Relaxed structures from a DFT study of OH on S's site in free-standing monolayer MoSSe (Janus 2H)

They can include metastable forms and reference structures, such as a clean host or a free molecule. Learned potentials proposed many of the starting structures, and made any amorphous part.

A slab (HMo36OS35Se36, charge +2, net moment 1 μB), relaxed in r2SCAN+rVV10:
109
Lattice="19.4219 0 0 -9.7109 16.8198 0 0 0 19" pbc="T T F"
Se 0.002 1.869 7.58
Se 3.24 1.884 7.627
Se 16.184 1.885 7.624
Se -1.633 4.667 7.626
Se 1.633 4.667 7.628
Se 0 7.474 7.647
Se -8.103 15.875 7.626
Se -4.857 15.886 7.646
Se 4.858 15.885 7.643
Se 8.106 15.874 7.623
Se 6.473 1.873 7.657
Se 9.711 1.872 7.663
Se 12.949 1.874 7.654
Se 4.86 4.674 7.656
Se 8.093 4.673 7.664
Se 11.329 4.674 7.663
Se 14.562 4.675 7.654
Se -3.241 7.472 7.657
Se 3.242 7.472 7.658
Se 6.476 7.474 7.665
Se 9.711 7.474 7.666
Se 12.946 7.475 7.664
Se -4.858 10.277 7.664
Se -1.62 10.276 7.662
Se 1.621 10.276 7.662
Se 4.859 10.276 7.664
Se 8.094 10.275 7.664
Se 11.329 10.276 7.664
Se -6.477 13.079 7.657
Se -3.239 13.081 7.662
Se 0 13.082 7.664
Se 3.24 13.081 7.66
Se 6.48 13.078 7.655
Se 9.712 13.075 7.654
Se -1.619 15.887 7.661
Se 1.619 15.887 7.66
Mo 0.001 0.016 9.289
Mo 3.215 0.013 9.318
Mo 6.464 0.005 9.347
Mo 12.959 0.005 9.344
Mo 16.209 0.012 9.314
Mo -1.603 2.795 9.29
Mo 1.604 2.795 9.292
Mo 4.844 2.804 9.345
Mo 14.58 2.804 9.341
Mo -3.232 5.595 9.343
Mo 0 5.581 9.319
Mo 3.232 5.595 9.345
Mo -1.619 8.398 9.347
Mo 1.619 8.398 9.347
Mo -8.099 14.026 9.343
Mo -4.865 14.022 9.347
Mo 4.867 14.021 9.344
Mo 8.101 14.026 9.342
Mo 9.711 0.003 9.353
Mo 8.088 2.805 9.355
Mo 11.334 2.805 9.353
Mo 6.472 5.604 9.356
Mo 9.711 5.606 9.358
Mo 12.95 5.605 9.354
Mo 4.857 8.405 9.355
Mo 8.093 8.409 9.359
Mo 11.329 8.409 9.358
Mo 14.566 8.405 9.355
Mo -3.24 11.21 9.355
Mo 0.001 11.208 9.354
Mo 3.241 11.211 9.354
Mo 6.479 11.214 9.354
Mo 9.711 11.214 9.355
Mo 12.944 11.215 9.355
Mo -1.622 14.018 9.354
Mo 1.623 14.018 9.353
O -0.001 1.867 10.451
S 3.192 1.873 10.841
S 16.23 1.871 10.839
S -1.6 4.631 10.841
S 1.599 4.631 10.843
S -8.118 15.922 10.84
S 8.12 15.922 10.838
S 6.461 1.87 10.867
S 9.712 1.871 10.87
S 12.963 1.871 10.864
S 4.848 4.667 10.87
S 8.09 4.67 10.875
S 11.333 4.67 10.874
S 14.575 4.667 10.868
S 0 7.446 10.855
S -3.233 7.461 10.867
S 3.233 7.462 10.867
S 6.473 7.472 10.876
S 9.712 7.474 10.876
S 12.95 7.472 10.875
S -4.858 10.276 10.872
S -1.619 10.268 10.868
S 1.62 10.269 10.867
S 4.859 10.277 10.872
S 8.094 10.281 10.875
S 11.329 10.281 10.875
S -6.483 13.092 10.867
S -3.246 13.086 10.867
S 0.001 13.082 10.868
S 3.248 13.087 10.866
S 6.484 13.092 10.865
S 9.711 13.091 10.868
S -4.881 15.9 10.854
S -1.626 15.891 10.867
S 1.628 15.891 10.865
S 4.883 15.9 10.851
H -0.005 1.864 11.42

A slab (HMo36OS35Se36, charge +1), relaxed in r2SCAN+rVV10:
109
Lattice="19.4219 0 0 -9.7109 16.8198 0 0 0 19" pbc="T T F"
Se 0.001 1.868 7.582
Se 3.243 1.884 7.628
Se 16.18 1.884 7.628
Se -1.634 4.668 7.628
Se 1.635 4.668 7.628
Se 0.001 7.474 7.645
Se -8.103 15.873 7.629
Se -4.856 15.885 7.645
Se 4.857 15.885 7.645
Se 8.104 15.873 7.628
Se 6.475 1.874 7.657
Se 9.712 1.872 7.661
Se 12.948 1.874 7.657
Se 4.863 4.675 7.657
Se 8.095 4.675 7.665
Se 11.328 4.675 7.665
Se 14.56 4.676 7.657
Se -3.242 7.473 7.656
Se 3.243 7.473 7.656
Se 6.478 7.475 7.665
Se 9.712 7.475 7.668
Se 12.945 7.475 7.665
Se -4.858 10.276 7.662
Se -1.62 10.276 7.656
Se 1.621 10.276 7.656
Se 4.86 10.276 7.661
Se 8.095 10.275 7.665
Se 11.328 10.275 7.665
Se -6.478 13.078 7.657
Se -3.239 13.081 7.656
Se 0.001 13.081 7.656
Se 3.24 13.081 7.656
Se 6.479 13.078 7.657
Se 9.711 13.074 7.658
Se -1.618 15.887 7.656
Se 1.62 15.887 7.656
Mo 0.001 0.015 9.291
Mo 3.216 0.012 9.319
Mo 6.467 0.004 9.343
Mo 9.712 0.002 9.349
Mo 12.956 0.004 9.343
Mo 16.207 0.012 9.319
Mo -1.604 2.795 9.291
Mo 1.605 2.795 9.291
Mo 4.845 2.804 9.344
Mo 14.578 2.804 9.344
Mo -3.232 5.596 9.344
Mo 0.001 5.581 9.318
Mo 3.233 5.596 9.344
Mo -1.618 8.4 9.343
Mo 1.619 8.4 9.343
Mo -3.238 11.211 9.349
Mo 0.001 11.209 9.346
Mo 3.24 11.211 9.349
Mo -8.098 14.025 9.345
Mo -4.863 14.02 9.343
Mo -1.621 14.018 9.346
Mo 1.622 14.018 9.346
Mo 4.864 14.02 9.343
Mo 8.099 14.025 9.345
Mo 8.09 2.805 9.353
Mo 11.333 2.805 9.353
Mo 6.474 5.606 9.356
Mo 9.712 5.606 9.359
Mo 12.949 5.606 9.356
Mo 4.857 8.406 9.353
Mo 8.093 8.409 9.359
Mo 11.33 8.409 9.359
Mo 14.566 8.406 9.353
Mo 6.478 11.214 9.353
Mo 9.711 11.213 9.356
Mo 12.945 11.214 9.353
O 0 1.87 10.45
S 3.193 1.873 10.843
S 16.229 1.872 10.843
S -1.6 4.632 10.843
S 1.601 4.632 10.843
S -8.117 15.921 10.843
S 8.118 15.921 10.844
S 6.464 1.869 10.869
S 9.712 1.868 10.875
S 12.959 1.869 10.869
S 4.85 4.668 10.872
S 8.091 4.67 10.881
S 11.332 4.67 10.881
S 14.573 4.668 10.872
S 0.001 7.449 10.855
S -3.231 7.465 10.869
S 3.233 7.465 10.869
S 6.473 7.474 10.881
S 9.711 7.475 10.883
S 12.95 7.474 10.881
S -4.855 10.278 10.875
S -1.617 10.271 10.868
S 1.618 10.271 10.868
S 4.856 10.278 10.875
S 8.093 10.28 10.881
S 11.33 10.28 10.881
S -6.479 13.09 10.87
S -3.242 13.086 10.868
S 0.001 13.081 10.867
S 3.243 13.085 10.868
S 6.48 13.09 10.869
S 9.711 13.089 10.873
S -4.877 15.898 10.856
S -1.624 15.888 10.868
S 1.626 15.888 10.868
S 4.878 15.898 10.855
H 0.001 1.873 11.418

A slab (HMo36OS35Se36, net moment 1 μB), relaxed in r2SCAN+rVV10:
109
Lattice="19.4219 0 0 -9.7109 16.8198 0 0 0 19" pbc="T T F"
Se 0 1.889 7.599
Se 3.256 1.878 7.629
Se 16.166 1.878 7.628
Se -1.631 4.676 7.638
Se 1.632 4.676 7.639
Se -8.1 15.878 7.634
Se 8.101 15.878 7.635
Se 6.482 1.871 7.662
Se 9.711 1.87 7.666
Se 12.94 1.871 7.662
Se 4.866 4.675 7.664
Se 8.096 4.675 7.672
Se 11.326 4.675 7.672
Se 14.557 4.675 7.664
Se -3.242 7.471 7.667
Se 0 7.479 7.653
Se 3.243 7.471 7.667
Se 6.478 7.477 7.673
Se 9.711 7.478 7.676
Se 12.944 7.477 7.673
Se -4.859 10.278 7.67
Se -1.62 10.279 7.663
Se 1.621 10.279 7.663
Se 4.859 10.278 7.67
Se 8.095 10.279 7.673
Se 11.328 10.279 7.673
Se -6.477 13.081 7.665
Se -3.237 13.08 7.662
Se 0 13.081 7.662
Se 3.238 13.08 7.662
Se 6.478 13.082 7.665
Se 9.711 13.079 7.667
Se -4.851 15.883 7.653
Se -1.616 15.885 7.661
Se 1.617 15.885 7.661
Se 4.851 15.883 7.653
Mo 0.001 0.008 9.296
Mo 3.224 0.006 9.327
Mo 6.473 0.001 9.348
Mo 12.949 0.001 9.348
Mo 16.198 0.006 9.327
Mo 1.652 2.795 9.3
Mo 4.857 2.798 9.348
Mo 14.566 2.798 9.348
Mo 17.77 2.795 9.3
Mo 0 5.598 9.328
Mo -4.856 14.02 9.349
Mo 4.857 14.02 9.349
Mo 9.711 -0.001 9.353
Mo 8.095 2.803 9.359
Mo 11.328 2.803 9.359
Mo 3.24 5.593 9.353
Mo 6.476 5.606 9.362
Mo 9.711 5.608 9.364
Mo 12.946 5.606 9.361
Mo 16.183 5.594 9.352
Mo -1.614 8.407 9.35
Mo 1.615 8.408 9.35
Mo 4.858 8.408 9.36
Mo 8.093 8.413 9.366
Mo 11.329 8.413 9.366
Mo 14.564 8.408 9.36
Mo -6.478 11.217 9.36
Mo -3.238 11.214 9.355
Mo 0 11.212 9.352
Mo 3.238 11.214 9.356
Mo 6.478 11.217 9.36
Mo 9.711 11.217 9.363
Mo -8.096 14.031 9.351
Mo -1.62 14.016 9.351
Mo 1.62 14.016 9.351
Mo 8.097 14.031 9.351
O 0 1.871 10.434
S -1.604 4.637 10.845
S 1.604 4.637 10.846
S 3.216 1.864 10.857
S 6.472 1.865 10.875
S 9.711 1.864 10.88
S 12.951 1.865 10.874
S 16.206 1.864 10.857
S 4.854 4.662 10.875
S 8.093 4.67 10.885
S 11.33 4.67 10.884
S 14.568 4.662 10.875
S -3.232 7.467 10.872
S 0 7.458 10.864
S 3.232 7.467 10.872
S 6.472 7.475 10.885
S 9.711 7.477 10.888
S 12.95 7.475 10.885
S -4.855 10.28 10.88
S -1.617 10.276 10.874
S 1.617 10.276 10.874
S 4.855 10.28 10.88
S 8.093 10.284 10.886
S 11.33 10.284 10.886
S -6.477 13.095 10.874
S -3.239 13.086 10.874
S 0 13.082 10.873
S 3.24 13.086 10.874
S 6.478 13.095 10.874
S 9.711 13.095 10.876
S -8.114 15.926 10.851
S -4.869 15.894 10.86
S -1.621 15.885 10.873
S 1.622 15.885 10.873
S 4.87 15.894 10.86
S 8.115 15.926 10.85
H -0.001 1.862 11.401

A slab (HMo36OS35Se36, charge +1), relaxed in HSE06:
109
Lattice="19.289 0 0 -9.6445 16.7047 0 0 0 19" pbc="T T F"
Se 0 1.855 7.592
Se 3.218 1.871 7.636
Se 16.071 1.871 7.636
Se -1.622 4.635 7.636
Se 1.623 4.634 7.636
Se 0 7.422 7.65
Se -8.049 15.766 7.636
Se 8.049 15.766 7.636
Se 6.431 1.861 7.66
Se 9.645 1.859 7.664
Se 12.859 1.861 7.66
Se 4.829 4.643 7.661
Se 8.039 4.643 7.666
Se 11.25 4.643 7.666
Se 14.461 4.643 7.66
Se -3.22 7.422 7.659
Se 3.22 7.422 7.66
Se 6.433 7.424 7.666
Se 9.645 7.424 7.669
Se 12.856 7.424 7.666
Se -4.825 10.206 7.664
Se -1.609 10.206 7.658
Se 1.609 10.206 7.659
Se 4.826 10.206 7.664
Se 8.039 10.205 7.667
Se 11.251 10.205 7.667
Se -6.434 12.989 7.66
Se -3.217 12.991 7.659
Se 0 12.992 7.659
Se 3.217 12.991 7.659
Se 6.434 12.989 7.66
Se 9.645 12.985 7.661
Se -4.824 15.777 7.65
Se -1.608 15.779 7.659
Se 1.608 15.779 7.659
Se 4.824 15.777 7.65
Mo 0 0.015 9.293
Mo 3.195 0.011 9.318
Mo 6.423 0.004 9.338
Mo 9.645 0.002 9.343
Mo 12.867 0.004 9.338
Mo 16.095 0.012 9.318
Mo -1.593 2.776 9.293
Mo 1.594 2.776 9.293
Mo 4.813 2.785 9.34
Mo 8.035 2.786 9.347
Mo 11.255 2.786 9.347
Mo 14.477 2.785 9.34
Mo 0 5.544 9.318
Mo -3.211 5.559 9.34
Mo 3.211 5.559 9.34
Mo 6.43 5.568 9.35
Mo 12.86 5.568 9.35
Mo -1.608 8.344 9.338
Mo 1.608 8.344 9.338
Mo 4.823 8.349 9.347
Mo 14.466 8.349 9.347
Mo -3.216 11.135 9.343
Mo 0 11.133 9.34
Mo 3.217 11.135 9.343
Mo 6.433 11.137 9.347
Mo 9.645 11.136 9.35
Mo 12.856 11.137 9.347
Mo -8.042 13.928 9.34
Mo -4.829 13.924 9.338
Mo -1.61 13.922 9.341
Mo 1.61 13.922 9.341
Mo 4.83 13.924 9.338
Mo 8.043 13.928 9.34
Mo 9.645 5.568 9.352
Mo 8.037 8.352 9.352
Mo 11.252 8.352 9.352
O 0 1.856 10.444
S 3.177 1.859 10.835
S 16.112 1.859 10.835
S -1.592 4.605 10.835
S 1.592 4.605 10.835
S 0 7.401 10.845
S -8.059 15.807 10.835
S -4.842 15.788 10.845
S 4.842 15.788 10.845
S 8.059 15.807 10.835
S 6.421 1.856 10.857
S 9.645 1.856 10.861
S 12.869 1.856 10.857
S 4.818 4.637 10.861
S 8.036 4.639 10.867
S 11.253 4.639 10.867
S 14.472 4.637 10.86
S -3.211 7.416 10.857
S 3.211 7.416 10.857
S 6.428 7.423 10.867
S 9.645 7.424 10.869
S 12.861 7.423 10.867
S -4.822 10.208 10.861
S -1.607 10.202 10.855
S 1.607 10.202 10.855
S 4.822 10.208 10.861
S 8.037 10.21 10.867
S 11.252 10.21 10.867
S -6.434 12.999 10.858
S -3.22 12.996 10.855
S 0 12.992 10.855
S 3.22 12.996 10.855
S 6.435 13 10.857
S 9.645 12.997 10.861
S -1.613 15.779 10.855
S 1.613 15.779 10.855
H -0.002 1.856 11.408

A slab (HMo36OS35Se36, net moment 1 μB), relaxed in HSE06:
109
Lattice="19.289 0 0 -9.6445 16.7047 0 0 0 19" pbc="T T F"
Se 0 1.898 7.613
Se 3.249 1.859 7.624
Se 16.041 1.859 7.625
Se -8.05 15.781 7.646
Se 8.05 15.781 7.646
Se 6.443 1.855 7.661
Se 9.645 1.854 7.664
Se 12.846 1.855 7.661
Se -1.617 4.643 7.652
Se 1.617 4.643 7.651
Se 4.833 4.64 7.665
Se 8.041 4.641 7.67
Se 11.249 4.641 7.67
Se 14.457 4.64 7.666
Se -3.22 7.418 7.668
Se 0 7.427 7.655
Se 3.221 7.418 7.668
Se 6.433 7.425 7.673
Se 9.645 7.426 7.674
Se 12.856 7.425 7.673
Se -4.826 10.207 7.67
Se -1.61 10.206 7.664
Se 1.61 10.206 7.664
Se 4.827 10.207 7.67
Se 8.04 10.21 7.673
Se 11.25 10.21 7.673
Se -6.435 12.994 7.666
Se -3.215 12.988 7.662
Se 0 12.988 7.662
Se 3.216 12.988 7.662
Se 6.435 12.995 7.666
Se 9.645 12.995 7.669
Se -4.817 15.771 7.655
Se -1.604 15.772 7.66
Se 1.605 15.772 7.66
Se 4.817 15.771 7.656
Mo 0 0.027 9.3
Mo 3.21 0.007 9.326
Mo 16.079 0.007 9.326
Mo 1.679 2.759 9.305
Mo 4.833 2.772 9.342
Mo 8.042 2.781 9.349
Mo 11.247 2.781 9.35
Mo 14.456 2.772 9.343
Mo 17.611 2.759 9.305
Mo 0 5.573 9.332
Mo 3.222 5.558 9.346
Mo 16.067 5.558 9.347
Mo -1.605 8.349 9.345
Mo 1.606 8.349 9.344
Mo -3.216 11.136 9.348
Mo 0 11.134 9.345
Mo 3.216 11.136 9.348
Mo -8.041 13.937 9.346
Mo -4.823 13.921 9.343
Mo -1.608 13.918 9.343
Mo 1.608 13.918 9.344
Mo 4.823 13.921 9.343
Mo 8.041 13.937 9.346
Mo -3.211 16.703 9.34
Mo 0 16.701 9.344
Mo 3.212 16.703 9.341
Mo 6.434 5.566 9.353
Mo 9.645 5.569 9.355
Mo 12.855 5.566 9.353
Mo 4.825 8.351 9.352
Mo 8.038 8.355 9.356
Mo 11.251 8.355 9.356
Mo 14.465 8.351 9.352
Mo -6.433 11.141 9.352
Mo 6.434 11.141 9.352
Mo 9.645 11.142 9.355
O 0 1.881 10.425
S -1.6 4.61 10.835
S 1.601 4.609 10.835
S -8.055 15.819 10.84
S -4.829 15.78 10.849
S 4.829 15.78 10.85
S 8.056 15.819 10.841
S 3.224 1.841 10.864
S 6.436 1.849 10.861
S 9.645 1.849 10.865
S 12.853 1.849 10.862
S 16.065 1.841 10.865
S 4.826 4.629 10.86
S 8.039 4.636 10.869
S 11.25 4.636 10.869
S 14.463 4.629 10.861
S -3.212 7.417 10.86
S 0 7.417 10.857
S 3.213 7.416 10.86
S 6.43 7.423 10.869
S 9.645 7.425 10.872
S 12.86 7.423 10.869
S -4.823 10.21 10.865
S -1.607 10.205 10.861
S 1.607 10.205 10.861
S 4.823 10.21 10.865
S 8.038 10.214 10.871
S 11.252 10.214 10.871
S -6.433 13.005 10.861
S -3.216 12.993 10.86
S 0 12.99 10.859
S 3.216 12.993 10.86
S 6.434 13.004 10.862
S 9.645 13.006 10.864
S -1.608 15.773 10.859
S 1.608 15.773 10.859
H -0.003 1.87 11.387

A slab (HMo36OS35Se36, charge -1, net moment 2 μB), relaxed in r2SCAN+rVV10:
109
Lattice="19.4219 0 0 -9.7109 16.8198 0 0 0 19" pbc="T T F"
Se -0.002 1.869 7.612
Se 3.251 1.874 7.642
Se 16.171 1.874 7.642
Se -1.63 4.682 7.642
Se 1.63 4.681 7.642
Se -8.09 15.87 7.641
Se 8.091 15.871 7.643
Se 6.477 1.871 7.674
Se 9.711 1.871 7.678
Se 12.946 1.872 7.675
Se 4.862 4.676 7.674
Se 8.094 4.674 7.682
Se 11.328 4.674 7.682
Se 14.56 4.676 7.674
Se -3.241 7.476 7.675
Se 0 7.484 7.662
Se 3.241 7.476 7.674
Se 6.477 7.476 7.682
Se 9.711 7.475 7.685
Se 12.945 7.476 7.682
Se -4.857 10.277 7.678
Se -1.62 10.282 7.67
Se 1.62 10.282 7.67
Se 4.858 10.277 7.678
Se 8.094 10.276 7.682
Se 11.329 10.276 7.682
Se -6.475 13.078 7.674
Se -3.235 13.079 7.67
Se 0 13.082 7.669
Se 3.235 13.079 7.67
Se 6.476 13.078 7.675
Se 9.711 13.074 7.674
Se -4.848 15.881 7.662
Se -1.615 15.885 7.67
Se 1.615 15.885 7.67
Se 4.848 15.881 7.662
Mo 3.233 0.002 9.336
Mo 16.188 0.002 9.336
Mo 1.646 2.818 9.306
Mo 17.775 2.821 9.307
Mo 0 5.602 9.336
Mo 9.713 16.787 9.306
Mo 4.849 2.803 9.358
Mo 8.093 2.804 9.367
Mo 11.329 2.804 9.368
Mo 14.573 2.803 9.358
Mo -3.233 5.601 9.358
Mo 3.234 5.6 9.358
Mo 6.473 5.606 9.369
Mo 9.711 5.606 9.373
Mo 12.949 5.606 9.369
Mo -4.857 8.41 9.368
Mo -1.614 8.413 9.356
Mo 1.614 8.413 9.356
Mo 4.857 8.41 9.367
Mo 8.092 8.41 9.373
Mo 11.33 8.41 9.373
Mo -6.474 11.212 9.367
Mo -3.235 11.214 9.362
Mo 0 11.213 9.358
Mo 3.235 11.214 9.362
Mo 6.475 11.212 9.367
Mo 9.711 11.214 9.369
Mo -8.095 14.022 9.358
Mo -4.85 14.018 9.356
Mo -1.618 14.016 9.358
Mo 1.618 14.016 9.358
Mo 4.85 14.019 9.356
Mo 8.096 14.022 9.358
Mo -3.236 16.814 9.356
Mo 0 16.817 9.362
Mo 3.236 16.813 9.356
O 0 1.869 10.423
S 3.207 1.866 10.858
S 6.467 1.864 10.878
S 9.711 1.865 10.886
S 12.955 1.864 10.878
S 16.214 1.865 10.858
S -1.601 4.649 10.858
S 1.601 4.647 10.857
S 4.848 4.667 10.879
S 8.09 4.669 10.891
S 11.332 4.67 10.891
S 14.575 4.667 10.879
S -3.229 7.472 10.878
S 0 7.465 10.867
S 3.23 7.471 10.878
S 6.471 7.474 10.891
S 9.711 7.475 10.895
S 12.951 7.474 10.891
S -4.852 10.281 10.886
S -1.616 10.278 10.88
S 1.616 10.278 10.88
S 4.852 10.28 10.886
S 8.092 10.282 10.891
S 11.33 10.282 10.891
S -6.473 13.09 10.878
S -3.236 13.084 10.88
S 0 13.082 10.88
S 3.236 13.084 10.88
S 6.474 13.09 10.878
S 9.712 13.091 10.879
S -8.104 15.912 10.858
S -4.865 15.89 10.867
S -1.62 15.883 10.88
S 1.62 15.883 10.88
S 4.865 15.89 10.867
S 8.106 15.913 10.857
H 0.002 1.868 11.388

A slab (HMo36OS35Se36, charge -1), relaxed in r2SCAN+rVV10:
109
Lattice="19.4219 0 0 -9.7109 16.8198 0 0 0 19" pbc="T T F"
Se -0.001 1.871 7.605
Se 3.249 1.88 7.643
Se 16.172 1.881 7.643
Se -1.634 4.679 7.643
Se 1.632 4.679 7.643
Se -8.096 15.873 7.643
Se 8.094 15.872 7.643
Se 6.475 1.875 7.679
Se 9.71 1.874 7.683
Se 12.945 1.875 7.679
Se 4.863 4.679 7.677
Se 8.094 4.677 7.687
Se 11.327 4.677 7.687
Se 14.558 4.678 7.678
Se -3.242 7.477 7.678
Se -0.001 7.482 7.665
Se 3.241 7.477 7.678
Se 6.477 7.478 7.686
Se 9.71 7.477 7.69
Se 12.944 7.478 7.686
Se -4.859 10.279 7.683
Se -1.621 10.282 7.675
Se 1.619 10.282 7.675
Se 4.857 10.279 7.683
Se 8.093 10.278 7.686
Se 11.328 10.278 7.686
Se -6.477 13.08 7.678
Se -3.237 13.082 7.675
Se -0.001 13.084 7.675
Se 3.236 13.082 7.675
Se 6.476 13.08 7.678
Se 9.71 13.075 7.677
Se -4.852 15.885 7.665
Se -1.617 15.888 7.675
Se 1.616 15.888 7.675
Se 4.851 15.885 7.665
Mo 3.223 0.01 9.334
Mo 16.198 0.01 9.334
Mo 1.629 2.811 9.302
Mo 17.792 2.812 9.303
Mo -0.001 5.592 9.334
Mo 9.71 16.809 9.303
Mo 6.47 -0.002 9.36
Mo 9.71 0.001 9.366
Mo 12.951 -0.001 9.36
Mo 4.844 2.806 9.361
Mo 8.092 2.808 9.372
Mo 11.328 2.808 9.372
Mo 14.577 2.806 9.361
Mo -3.233 5.598 9.361
Mo 3.232 5.598 9.36
Mo 6.473 5.608 9.373
Mo 9.71 5.607 9.378
Mo 12.948 5.608 9.373
Mo -1.614 8.411 9.359
Mo 1.613 8.411 9.359
Mo 4.857 8.411 9.371
Mo 8.091 8.413 9.377
Mo 11.33 8.413 9.377
Mo 14.563 8.411 9.371
Mo -3.237 11.216 9.366
Mo -0.001 11.213 9.363
Mo 3.236 11.216 9.366
Mo 6.475 11.214 9.371
Mo 9.71 11.216 9.373
Mo 12.945 11.214 9.371
Mo -8.1 14.028 9.36
Mo -4.855 14.023 9.359
Mo -1.621 14.019 9.363
Mo 1.62 14.02 9.363
Mo 4.854 14.023 9.359
Mo 8.098 14.028 9.36
O 0 1.871 10.429
S 3.197 1.871 10.855
S 6.464 1.868 10.88
S 9.71 1.868 10.889
S 12.957 1.868 10.88
S 16.224 1.871 10.856
S -1.6 4.64 10.855
S 1.599 4.64 10.855
S 4.847 4.669 10.882
S 8.089 4.672 10.894
S 11.331 4.672 10.895
S 14.574 4.669 10.883
S -3.23 7.47 10.88
S -0.001 7.457 10.867
S 3.229 7.47 10.88
S 6.47 7.476 10.894
S 9.71 7.478 10.897
S 12.95 7.476 10.894
S -4.854 10.282 10.888
S -1.617 10.277 10.882
S 1.616 10.277 10.882
S 4.852 10.282 10.888
S 8.092 10.284 10.894
S 11.329 10.284 10.894
S -6.477 13.094 10.88
S -3.24 13.087 10.882
S -0.001 13.084 10.881
S 3.239 13.087 10.882
S 6.476 13.094 10.88
S 9.71 13.094 10.882
S -8.113 15.921 10.855
S -4.874 15.898 10.867
S -1.623 15.888 10.882
S 1.622 15.888 10.882
S 4.873 15.898 10.867
S 8.112 15.921 10.855
H 0.001 1.872 11.395

A slab (HMo36OS35Se36, charge -1, net moment 2 μB), relaxed in HSE06:
109
Lattice="19.289 0 0 -9.6445 16.7047 0 0 0 19" pbc="T T F"
Se 3.251 1.844 7.632
Se -0.022 1.869 7.631
Se 16.034 1.862 7.642
Se -1.633 4.67 7.643
Se -8.008 15.751 7.632
Se 6.443 1.852 7.67
Se 9.644 1.855 7.673
Se 12.846 1.859 7.671
Se 1.592 4.621 7.667
Se 4.819 4.634 7.676
Se 8.034 4.641 7.679
Se 11.243 4.644 7.679
Se 14.449 4.65 7.673
Se -3.224 7.433 7.671
Se -0.001 7.431 7.661
Se 3.213 7.41 7.676
Se 6.427 7.422 7.681
Se 9.639 7.428 7.683
Se 12.852 7.43 7.679
Se -4.821 10.209 7.673
Se -1.604 10.21 7.666
Se 1.613 10.206 7.67
Se 4.826 10.206 7.677
Se 8.038 10.212 7.681
Se 11.25 10.212 7.679
Se -6.419 12.983 7.67
Se -3.203 12.985 7.664
Se 0.008 12.988 7.666
Se 3.22 12.989 7.67
Se 6.441 13.002 7.675
Se 9.648 12.999 7.676
Se -4.797 15.762 7.66
Se -1.595 15.77 7.664
Se 1.607 15.773 7.666
Se 4.816 15.774 7.661
Se 8.047 15.8 7.667
Mo 16.044 0.024 9.34
Mo 1.68 2.725 9.313
Mo 17.584 2.838 9.315
Mo -0.035 5.582 9.34
Mo -1.605 8.361 9.348
Mo 0.004 11.136 9.349
Mo -4.805 13.911 9.346
Mo -1.599 13.915 9.348
Mo 1.61 13.917 9.349
Mo -9.557 16.672 9.313
Mo -6.407 16.691 9.334
Mo -3.198 16.694 9.346
Mo 3.208 16.698 9.348
Mo 4.83 2.764 9.351
Mo 8.04 2.78 9.357
Mo 11.244 2.784 9.357
Mo 14.45 2.786 9.352
Mo 3.208 5.552 9.353
Mo 6.425 5.563 9.36
Mo 9.638 5.57 9.362
Mo 12.849 5.574 9.359
Mo 16.064 5.581 9.352
Mo 4.818 8.348 9.359
Mo -4.826 8.359 9.357
Mo 1.605 8.351 9.35
Mo 8.033 8.355 9.363
Mo 11.247 8.358 9.362
Mo -6.424 11.136 9.357
Mo -3.208 11.137 9.351
Mo 3.216 11.136 9.354
Mo 6.432 11.142 9.358
Mo 9.647 11.144 9.36
Mo -8.016 13.924 9.351
Mo 4.822 13.923 9.35
Mo 8.047 13.936 9.352
Mo 0.003 16.699 9.351
O -0.039 1.879 10.408
S 1.578 4.59 10.83
S 8.067 15.828 10.83
S 3.229 1.821 10.874
S 6.437 1.843 10.867
S 9.644 1.848 10.871
S 12.849 1.85 10.866
S 16.057 1.856 10.867
S 4.812 4.624 10.865
S 8.032 4.635 10.875
S 11.246 4.64 10.874
S 14.459 4.644 10.864
S -1.617 4.653 10.866
S -3.214 7.435 10.866
S -0.004 7.426 10.862
S 3.205 7.41 10.866
S 6.423 7.421 10.875
S 9.64 7.427 10.878
S 12.857 7.43 10.874
S -4.816 10.213 10.871
S -1.602 10.211 10.867
S 1.609 10.206 10.866
S 4.821 10.209 10.871
S 8.037 10.216 10.875
S 11.253 10.216 10.875
S -6.415 12.993 10.867
S -3.203 12.989 10.866
S 0.006 12.989 10.865
S 3.217 12.993 10.866
S 6.437 13.009 10.866
S 9.653 13.01 10.865
S -8 15.782 10.874
S -4.805 15.767 10.857
S -1.599 15.768 10.866
S 1.608 15.771 10.867
S 4.818 15.779 10.862
H -0.038 1.879 11.369
